Task: estimate the transition-state theory on r²SCAN+rVV10 result for a single Pb adatom on Cu(110) (remark: this method missed its lab check on barriers).
Answer: rate per path of hopping in the easiest direction (25 °C) 2.9e+08 s⁻¹, rate per path of hopping in the easiest direction (100 °C) 1.5e+09 s⁻¹, rate per path of hopping in the easiest direction (250 °C) 1e+10 s⁻¹ and rate per path of hopping in the easiest direction (400 °C) 2.8e+10 s⁻¹

Q: What does harmonic transition-state theory on r²SCAN+rVV10//rev-vdW-DF2 give for the TiSi2(111) surface reaction Si3H8* → SiH3SiH2SiH2* + H* (C54 structure, Si-terminated slab, 15.4 at./nm² of preadsorbed F) (slab cell with a surface area of 1.36 nm²) (remark: the same calculation in rev-vdW-DF2 missed its lab check on clean surfaces' barriers; the layer has a lower arrangement that the search missed; the surface itself rearranges; counts from the reactant's rearranged layer; may include a further rebuilding of the surface)?
A: The log10 of the reaction probability per collision from the gas (300 °C, if the layer doesn't block it) is -15.1.

Task: estimate the PBE0-D3(BJ)/SMD//B3LYP-D4 with no outer waters and a literature proton hydration energy result for the reaction [Pd(C2H8N2)(H2O)2]²⁺ ⇌ [Pd(C2H8N2)(OH)(H2O)]⁺ + H⁺ in aqueous solution (ligand, in any protonation state: ethylenediamine) (remark: the same calculation in ωB97M-V/SMD missed its lab check; the method's mean absolute error on like measurements is 4.1 log units).
Answer: pKa at 25 °C 5.3

Task: estimate the hybrid DFT (HSE06) result for a trivalent carbon defect bonded to three silicon atoms near the interface of SiO2 on the polar faces of 4H-SiC (0.8 Å into the 4H-SiC from interface 2, the C face, (000-1), of 4H-SiC against SiO2, total charge +1, reaction: C-H → bare C + H in a nearby bond) (remark: one path at one site in one model; the products have a lower arrangement; this method missed its lab check).
Answer: energy of the final state relative to the neutral passivated site alone and a hole at the valence edge of 4H-SiC 2.44 eV

Task: estimate the ωB97M-V/SMD//B3LYP-D4 with 12 explicit outer waters result for the TaO(C2H3O2)(OH)4²⁻ ion in water solution (octahedral, singlet, ligand bound by 1 carboxyl O; ligand, in any protonation state: acetate).
Answer: total intrinsic atomic orbital charge on the outer waters -0.66 e

Task: estimate the r²SCAN+rVV10 result for the ligand transfer F* + SiCl4 → Cl* + SiFCl3, which hands Cl to a top In atom (originally bonded to 6 F; already with 2 Cl in place of as many F) on (01-12)-oriented InF3 surface (1.17 nm² slab cell).
Answer: zero-point correction to the adsorption energy before reaction 0.02 eV

Q: What does hybrid DFT (HSE06) give for nitrogen on the oxygen site near the Al2O3/Al0.25Ga0.75N(0001) interface (interface 1, Al0.25Ga0.75N (0001) (Ga face)/amorphous Al2O3, d = 2.8 Å into the Al2O3, site bonded to 4 Al atoms) (remark: one site in one model; this method missed its lab check)?
A: The isotropic N-14 hyperfine coupling of the atom with the most spin (charge state 0) is 17.0 MHz.

Task: estimate the LDA on rescaled PBEsol geometries result for the densely packed step exposing a triangular microfacet (step B) on the (111) facet of Pt (Fm-3m) (no reconstruction, monolayer-high) (remark: the same calculation in r2SCAN+rVV10 missed its lab check).
Answer: step formation energy per length (extrapolated to an isolated step from terraces 5.6 to 15.2 Å wide) 107.5 meV/Å

Q: What does PBEsol on r²SCAN geometries give for Mn interstitial migration in Ta (P4_2/mnm) (remark: not checked against measurements; activation energies built on it missed their lab check)?
A: The migration barrier (along [001]) is 1.36 eV and the migration barrier (in all three dimensions) is 1.39 eV.

Q: What does rev-vdW-DF2 give for the reaction SiH3CH3* → CH3* + SiH3* on Si-terminated PtSi(011) (axes b < a < c) precovered with 4.4 PF3 per nm² (slab cell with a surface area of 1.58 nm²) (remark: counts from the reactant's rearranged layer; the search may have missed a lower arrangement of the layer)?
A: The C-Si distance in the transition state (breaking bond) is 2.28 Å, the magnitude of the transition state's imaginary frequency (rigid slab) is 271 cm-1, the net Bader charge on the adsorbate in the transition state is 0.04 e and the zero-point correction to the forward barrier is 0.00 eV.

Q: What does LAK on r²SCAN geometries give for an O atom (bonded to 3 Ga; 3.78 Å from the defect) at interstitial H (charge -1; as a hydroxyl; nearest metals Ga at 2.4 Å, In at 2.8 Å, Ga at 2.9 Å, Ga at 3.1 Å and Ga at 3.4 Å) in In-Ga-O in the amorphous phase (In:Ga at. ratio 1:2) (remark: such values missed their lab check; a learned potential made the glass; metals trap two of the electrons, and in HSE06 such forms are almost never as stable as charge +1)?
A: The quadrupole coupling C_Q of ¹⁷O is 5.02 MHz.

Task: estimate the r²SCAN+rVV10 result for the etch step (*Ge)2SiCl2 + Cl2(g) → (*Ge)SiCl3 + *GeCl (Cl2 breaking the Si-Ge back bond; once the site has reacted with 1 Cl2) on Si0.5Ge0.5(100)(2×1) with two Cl per dimer (one on each atom) (Si site with initial bond lengths Si-Cl 2.03, 2.09 Å and Si-Ge 2.37, 2.43 Å, breaking the 2.43 Å bond, 1.22 nm² cell) (remark: includes the strain of a crowded layer; one random arrangement of the alloy).
Answer: zero-point correction to the activation barrier (from the adsorbed state) -0.01 eV, zero-point correction to the transition-state energy (relative to the separated reactants) 0.01 eV, zero-point correction to the adsorption energy before reaction 0.02 eV and zero-point correction to the reaction energy (from the separated reactants to the product) 0.04 eV

Task: estimate the r²SCAN+rVV10 result for the band of the Ga-O stretch of OH bonded to Ga (the lower in wavenumber of 2 such; one mode per cell) at the reacting site after the step O-H* + AlMe3 → O-AlMe2* + CH4 on amorphous InGaZnO4 with 6.9 OH per nm² (1.2 nm² cell) (remark: such values missed their lab check in r2SCAN+rVV10; one small patch, and a learned potential made the glass; the product may have lower forms).
Answer: harmonic wavenumber 620 cm-1

Q: What does DD-PBE0 on HSE06 geometries give for the Al_Hf-Ti_Hf associate in polar orthorhombic HfO2 (Pca2_1) (charge 0, spin 1/2, about C1 symmetry, nucleus: Ti with 7 O at 1.84 to 2.70 Å, part of the defect, 2.7 Å from the atom with the most spin) (remark: not checked against measurements; a lower, rearranged state exists; the electron may be partly the host's own)?
A: The quadrupole coupling eQVzz/h of ⁴⁷Ti is 45.5 MHz.

Task: estimate the harmonic transition-state theory on r²SCAN+rVV10//rev-vdW-DF2 result for the dissociation of adsorbed Al(CH3)2Cl into adsorbed Al(CH3)Cl and CH3 on Cl-precovered, Al-terminated θ-CuAl2(001) (8.2 Cl/nm²) (slab cell with a surface area of 1.46 nm²) (remark: the same calculation in rev-vdW-DF2 missed its lab check on clean surfaces' barriers; the surface itself rearranges; the layer rearranges into a higher form than its reference, and a lower one may exist; only an estimate, as no saddle converged; may be too fast, as any rise to the separated fragments isn't counted).
Answer: log10 of the forward rate constant in s⁻¹ (200 °C) -9.6, log10 of the forward rate constant in s⁻¹ (300 °C) -6.3, log10 of the forward rate constant in s⁻¹ (400 °C) -4.0 and log10 of the reaction probability per collision from the gas (300 °C, if the layer doesn't block it) -19.7

Q: What does HISS give for O2 as a molecular interstitial in an amorphous oxide with cation composition In:Zn = 2:1 (site bordering a void, where at charge 0 it is a triplet O2 molecule bonded to Zn (O–Zn 2.45 Å) and to In (O–In 2.59 Å)) (remark: a learned potential made the glass; not checked against measurements, and a related check on crystals missed; one site in one model; includes a lasting rearrangement of the glass)?
A: The transition level below conduction band (-1/-2) is 0.40 eV.

Q: What does B2GP-PLYP-D3(BJ)//ωB97X-D3(BJ) give for the gas-phase dissociative ionization e⁻ + NbCl5(NCMe) → NbCl5 + MeCN⁺ + 2 e⁻ (NCMe: acetonitrile) (remark: not checked against measurements)?
A: The thermochemical threshold energy at 0 K is 12.88 eV.

Q: What does HISS + one-dimensional multiphonon theory with HSE06 coupling give for the S_Ge-V_Ge associate in Ge (net magnetization 1 μB (q = -1), 0 μB (q = -2)) (remark: other routes probably dominate; such values missed their lab check badly, and real capture can be far faster)?
A: The direct multiphonon capture cross-section at 300 K (electron capture at charge -1) is 6e-17 cm².

Task: estimate the hybrid DFT (HSE06) result for an O vacancy with added Se near the interface of amorphous SiO2 on amorphous InGaZnO4 (1.3 Å into the amorphous InGaZnO4 from interface 1) (remark: one site in one model; this method missed its lab check).
Answer: isotropic Se-77 hyperfine coupling of the atom with the most spin (charge state +3) 515.1 MHz

Q: What does LAK with a full core hole on r²SCAN geometries give for an O atom (neighbours Ga at 1.92 Å (which has 4 O), Zn at 2.00 Å (4 O), Zn at 2.01 Å (4 O), Zn at 2.15 Å (4 O); 3.04 Å from the defect) at an O vacancy (charge 0; the missing O was bonded to 2 Ga and 1 Zn; nearest metals Ga at 1.7 Å, Zn at 1.9 Å, Ga at 2.9 Å, Ga at 3.0 Å and Ga at 3.6 Å) in Ga-Zn-O in the amorphous phase (Ga:Zn at. ratio 1:1) (broadening = 1 eV, energy calibrated to expt. ZnO peak) (remark: such values missed their lab check; a learned potential made the glass; includes a lasting rearrangement of the glass)?
A: The onset of the O K-edge absorption (where the cross-section reaches 0.25 Mb) is 532.40 eV, the centroid of the O K-edge absorption (over 528 to 548 eV) is 538.37 eV, the peak energy of the O K-edge absorption (1st of 3 peaks) is 533.6 eV, the peak energy of the O K-edge absorption (2nd of 3 peaks) is 535.0 eV and the peak energy of the O K-edge absorption (3rd of 3 peaks) is 545.7 eV.

Q: What does DFT (r2SCAN) give for an O atom (bonded to 2 In and 1 Zn; to 2 In, 1 Ga and 1 Zn without the defect; 2.78 Å from the defect) at interstitial H (charge -1; as H on metal; nearest metals Ga at 1.7 Å, Zn at 1.7 Å, Ga at 2.4 Å, In at 2.9 Å and In at 2.9 Å) in In-Ga-Zn oxide (amorphous, 3:2:1 metal atomic ratio) (remark: such values missed their lab check; a learned potential made the glass; usually not the lowest form at this charge)?
A: The quadrupole coupling C_Q of ¹⁷O is 3.77 MHz and the field-gradient asymmetry η is 0.26.

Q: What does B3LYP-D4/C-PCM give for the aqueous cleavage of the Si-O bond of Si(CH3)(OH)2-OSiH3 (a cluster model of a low-k organosilicate) by water (4 further explicit waters, in pure water, associative path) (remark: this method missed its lab check)?
A: The Gibbs energy rise at 25 °C (between the two points that set ωB97M-V's barrier) is 109.1 kJ/mol.

Q: What does transition-state theory on RPBE with rev-vdW-DF2's prefactor give for a single Mn adatom on bare cubic TaN(100), distorted (remark: the same calculation in r2SCAN+rVV10 missed its lab check on barriers; a soft, vacancy-free slab, unlike the real crystal)?
A: The rate per path of hopping in the easiest direction (25 °C) is 1.9e+07 s⁻¹, the rate per path of hopping in the easiest direction (100 °C) is 2e+08 s⁻¹, the rate per path of hopping in the easiest direction (250 °C) is 2.8e+09 s⁻¹ and the rate per path of hopping in the easiest direction (400 °C) is 1.2e+10 s⁻¹.

Q: What does DFT-PBEsol give for the band of the bend of OH bonded to Hf and Si (one mode per cell) at the reacting site before the step O-HfCl3* + H → O-HfCl2* + HCl (earlier: HfCl4 binds at O-H and loses Cl as HCl) on Q³ α-cristobalite SiO2(101) surface (4.9 SiOH nm⁻²) (1.6 nm² per periodic cell) (remark: not checked against measurements; rough, from few k-points)?
A: The infrared intensity (per cell, summed over both in-plane directions) is 120 km/mol.

Task: estimate the DFT (r2SCAN) result for cleavage along the (111) plane of BN (F-43m) (cleaved between atomic layers 1.56 Å apart, one surface B-terminated and the other N-terminated).
Answer: largest atomic magnetic moment (at a rigid opening of 1.4 Å) 0.38 μB, largest atomic magnetic moment (at a rigid opening of 1.9 Å) 0.46 μB, largest atomic magnetic moment (at a rigid opening of 2.6 Å) 0.48 μB and largest atomic magnetic moment (at a rigid opening of 3.6 Å) 0.50 μB

Task: estimate the HSE06 on r²SCAN geometries result for an Zn atom inserted into amorphous Y2O3 (charge state 0, averaged over the lowest-energy site in each cell) (remark: not checked against measurements; a learned potential made the glass; the glass settled further in some cells).
Answer: solution energy (against a free Zn atom) -0.50 eV

Q: What does TASK give for near-interface H interstitial in HfO2/Si(001) (0.1 Å into the amorphous HfO2 from interface 2, the lower (001) face of Si against HfO2, bonded to 1 O at charge +1, bonded to 1 H at charge -1) (remark: one site in one model; a metastable level in HSE06; its rebonding leaves an atom further out short of a bond; its depth differs with its charge; the same calculation in HSE06 missed its lab check)?
A: The transition level above valence band of Si (+1/0) is 0.95 eV.

Q: What does DD-r²SCAN give for the Mg_Al-V_Al associate in alpha-Al2O3 (most favourable atomic arrangement for each defect charge) (remark: the pair may not be bound; not checked against measurements)?
A: The relaxation volume (charge -3, Fermi level at the valence band top) is 10.9 Å³ and the relaxation volume (charge -3, Fermi level at the conduction band bottom) is -13.3 Å³.

Q: What does LAK on r²SCAN geometries give for an O atom (bonded to 3 In and 1 Ga; 3.29 Å from the defect) at interstitial H (charge -1; as H on metal; nearest metals Ga at 1.7 Å, Ga at 2.0 Å, In at 3.1 Å, In at 3.1 Å and In at 3.3 Å) in In-Ga-O in the amorphous phase (In:Ga at. ratio 1:1) (remark: such values missed their lab check; a learned potential made the glass; usually not the lowest form at this charge)?
A: The quadrupole coupling C_Q of ¹⁷O is 1.47 MHz.

Q: What does LC-ωPBE-D3(BJ)/SMD//B3LYP-D4 give for the aqueous cleavage of the Si-O bond of Si(OH)2-O in the ring Si(OH)2O(SiH2O)4 (a cluster model of SiO2) by H3PO4 with H3O⁺ (3 further explicit waters, etchant at 1 mol/L, its parts already together, associative path) (remark: this method missed its lab check)?
A: The Gibbs energy of the reactant complex relative to the separated reactants (25 °C) is 23.1 kJ/mol, the Gibbs energy of the first transition state relative to the separated reactants (Si-O forms, 25 °C) is 62.6 kJ/mol, the Gibbs energy of the first intermediate relative to the separated reactants (adduct, 25 °C) is 46.9 kJ/mol, the Gibbs energy of the second transition state relative to the separated reactants (H transfer, 25 °C) is 54.7 kJ/mol, the Gibbs energy of the second intermediate relative to the separated reactants (adduct, 25 °C) is 55.6 kJ/mol and the Gibbs energy of the product complex relative to the separated reactants (25 °C) is 33.4 kJ/mol.

Q: What does r²SCAN molecular dynamics give for the recoil ejection of Cl from the surface of initially bare Al(111), then modified (added Cl: 3.6 per nm²) (kick along the outward normal to the Cl atom, which has 1 Cl-Al bond to the surface and is outermost, 0.83 nm² cell at 0 K, one trajectory after a recoil of 4.139 eV)?
A: The angle of its flight from the normal (as the fragment of 1 Cl and 1 Al comes clear) is 41 degrees, the kinetic energy of its lateral motion (as the fragment of 1 Cl and 1 Al comes clear) is 0.13 eV, the kinetic energy of its rotation and vibration (as the fragment of 1 Cl and 1 Al comes clear) is 1.07 eV, the kinetic energy of the slab (as the fragment of 1 Cl and 1 Al comes clear) is 0.37 eV and the largest displacement in the slab (as the fragment of 1 Cl and 1 Al comes clear) is 0.56 Å.

Q: What does rev-vdW-DF2 give for gaseous Ga(py)I3 (from the crystal, s.g. P-1, 2 f.u./primitive cell)?
A: The lowest harmonic wavenumber is 7 cm-1.